Calculated properties

amorphous In-Zn mixed oxide with a molar In-to-Zn ratio of 1:2, O atom (bonded to 2 In and 2 Zn; 2.93 Å from the defect) at an O vacancy (charge +2; the missing O was bonded to 2 In and 2 Zn; nearest metals Zn at 2.2 Å, In at 2.5 Å, In at 2.6 Å, Zn at 2.7 Å and Zn at 3.1 Å); DFT (r2SCAN) (remark: not checked against measurements; a learned potential made the glass; without the cell's charged background, about 0.2 eV higher per unit of positive charge; with the core hole its sign may differ); initial-state O 1s core-level shift (CLS) from the mean O binding energy in the defect-free film 0.51 eV; O 1s BE shift (initial state only, same atom, defective minus pristine) 0.23 eV
amorphous In-Ga-Zn oxide (In:Ga:Zn = 4:1:1), O atom (bonded to 4 In; 3.05 Å from the defect) at interstitial H (charge -1; as a hydroxyl; nearest metals Ga at 2.4 Å, In at 2.7 Å, In at 2.7 Å, In at 2.9 Å and In at 3.1 Å); DFT (r2SCAN) (remark: not checked against measurements; a learned potential made the glass; metals trap two of the electrons, and in HSE06 such forms are almost never as stable as charge +1; includes a lasting rearrangement of the glass; without the cell's charged background, about 0.2 eV higher per unit of positive charge; with the core hole its sign may differ); initial-state O 1s core-level shift (CLS) from the mean O binding energy in the defect-free film -0.30 eV; O 1s BE shift (initial state only, same atom, defective minus pristine) -0.40 eV
amorphous Ga-Zn oxide (Ga:Zn = 5:1), O atom (neighbours Ga at 1.82 Å (which has 4 O), Ga at 1.95 Å (5 O), Ga at 1.96 Å (4 O); 3.38 Å from the defect) at an O vacancy holding one H (charge -1; as H on metal; the missing O was bonded to 2 Ga and 1 Zn; nearest metals Ga at 1.6 Å, Ga at 1.6 Å, Zn at 2.3 Å, Ga at 2.9 Å and Ga at 3.1 Å); DFT (r2SCAN) (remark: not checked against measurements; a learned potential made the glass; metals trap two of the electrons; without the cell's charged background, about 0.2 eV higher per unit of positive charge; with the core hole its sign may differ); initial-state O 1s core-level shift (CLS) from the mean O binding energy in the defect-free film -0.08 eV; O 1s BE shift (initial state only, same atom, defective minus pristine) -0.87 eV
amorphous Ga-Zn oxide (Ga:Zn = 1:1), O atom (bonded to 2 Ga and 2 Zn; 3.71 Å from the defect) at interstitial H (charge -1; as H on metal; nearest metals Ga at 1.6 Å, Zn at 2.2 Å, Ga at 2.5 Å, Zn at 2.9 Å and Zn at 3.0 Å); DFT (r2SCAN) (remark: not checked against measurements; a learned potential made the glass; usually not the lowest form at this charge; without the cell's charged background, about 0.2 eV higher per unit of positive charge; with the core hole its sign may differ); initial-state O 1s core-level shift (CLS) from the mean O binding energy in the defect-free film 0.07 eV; O 1s BE shift (initial state only, same atom, defective minus pristine) 0.07 eV
amorphous Ga-Zn oxide (Ga:Zn = 1:2), O atom (neighbours Ga at 1.87 Å (which has 4 O), Ga at 1.88 Å (4 O), Ga at 1.91 Å (4 O)), defect-free, quenched sample 3; DFT (r2SCAN) (remark: not checked against measurements; a learned potential made the glass); initial-state O 1s core-level shift (CLS) from the mean O binding energy in the defect-free film 0.91 eV
amorphous oxide with a metal composition of In:Ga:Zn = 3:2:1, O atom (bonded to 2 Ga and 1 Zn; 3.99 Å from the defect) at interstitial H (charge -1; as a hydroxyl; nearest metals Zn at 2.4 Å, Zn at 2.6 Å, Ga at 2.7 Å, In at 2.7 Å and In at 3.0 Å); DFT (r2SCAN) (remark: not checked against measurements; a learned potential made the glass; metals trap two of the electrons, and in HSE06 such forms are almost never as stable as charge +1; includes a lasting rearrangement of the glass; without the cell's charged background, about 0.2 eV higher per unit of positive charge; with the core hole its sign may differ); initial-state O 1s core-level shift (CLS) from the mean O binding energy in the defect-free film 0.20 eV; O 1s BE shift (initial state only, same atom, defective minus pristine) -0.10 eV
amorphous Ga-Zn mixed oxide with a molar Ga-to-Zn ratio of 2:1, O atom (bonded to 2 Ga and 1 Zn; 2.18 Å from the defect) at interstitial H (charge -1; as a hydroxyl; nearest metals Ga at 2.4 Å, Zn at 2.5 Å, Zn at 2.7 Å, Ga at 3.2 Å and Ga at 3.2 Å); DFT (r2SCAN) (remark: not checked against measurements; a learned potential made the glass; metals trap two of the electrons; without the cell's charged background, about 0.2 eV higher per unit of positive charge; with the core hole its sign may differ); initial-state O 1s core-level shift (CLS) from the mean O binding energy in the defect-free film 0.02 eV; O 1s BE shift (initial state only, same atom, defective minus pristine) -0.86 eV
amorphous In-Zn mixed oxide with a molar In-to-Zn ratio of 5:1, O atom (bonded to 2 In and 1 Zn; 2.66 Å from the defect) at interstitial H (charge -1; as H on metal; nearest metals In at 1.8 Å, In at 1.9 Å, Zn at 2.2 Å, Zn at 3.5 Å and In at 3.5 Å); DFT (r2SCAN) (remark: not checked against measurements; a learned potential made the glass; usually not the lowest form at this charge; without the cell's charged background, about 0.2 eV higher per unit of positive charge; with the core hole its sign may differ); initial-state O 1s core-level shift (CLS) from the mean O binding energy in the defect-free film -0.02 eV; O 1s BE shift (initial state only, same atom, defective minus pristine) 0.01 eV
amorphous In-Ga oxide (In:Ga = 1:5), O atom (neighbours Ga at 1.83 Å (which has 4 O), Ga at 1.86 Å (4 O), In at 2.07 Å (5 O)), defect-free, quenched sample 6; DFT (r2SCAN) (remark: not checked against measurements; a learned potential made the glass); initial-state O 1s core-level shift (CLS) from the mean O binding energy in the defect-free film -0.09 eV
amorphous In-Ga-Zn oxide (In:Ga:Zn = 2:3:1), O atom (bonded to 1 In and 2 Ga; 3.51 Å from the defect) at interstitial H (charge +1; as a hydroxyl; nearest metals Ga at 2.3 Å, Ga at 2.5 Å, Ga at 2.5 Å, Ga at 2.9 Å and Zn at 3.0 Å); DFT (r2SCAN) (remark: not checked against measurements; a learned potential made the glass; includes a lasting rearrangement of the glass; without the cell's charged background, about 0.2 eV higher per unit of positive charge; with the core hole its sign may differ); initial-state O 1s core-level shift (CLS) from the mean O binding energy in the defect-free film 0.56 eV; O 1s BE shift (initial state only, same atom, defective minus pristine) 0.36 eV
amorphous Ga2O3, O atom (bonded to 3 Ga; 3.75 Å from the defect) at an O vacancy holding two H (charge +2; as one H on metal and a hydroxyl; the missing O was bonded to 3 Ga; nearest metals Ga at 1.7 Å, Ga at 2.1 Å, Ga at 2.9 Å, Ga at 3.3 Å and Ga at 3.4 Å); DFT (r2SCAN) (remark: not checked against measurements; a learned potential made the glass; without the cell's charged background, about 0.2 eV higher per unit of positive charge; with the core hole its sign may differ); initial-state O 1s core-level shift (CLS) from the mean O binding energy in the defect-free film -0.28 eV; O 1s BE shift (initial state only, same atom, defective minus pristine) 0.11 eV
amorphous In-Ga-Zn oxide (In:Ga:Zn = 3:1:1), O atom (bonded to 2 In, 1 Ga and 1 Zn; 2.73 Å from the defect) at an O vacancy with one H 3.6 Å away (charge -1; as H on metal; the missing O was bonded to 2 In and 1 Zn; the metals nearest to the vacant site are In at 1.6 Å, In at 2.1 Å, In at 2.2 Å, Zn at 2.6 Å and Zn at 3.1 Å); DFT (r2SCAN) (remark: not checked against measurements; a learned potential made the glass; it may ionize in a larger cell; metals trap two of the electrons, and in HSE06 such forms are almost never as stable as charge +1; without the cell's charged background, about 0.2 eV higher per unit of positive charge; with the core hole its sign may differ); initial-state O 1s core-level shift (CLS) from the mean O binding energy in the defect-free film 0.39 eV; O 1s BE shift (initial state only, same atom, defective minus pristine) 0.21 eV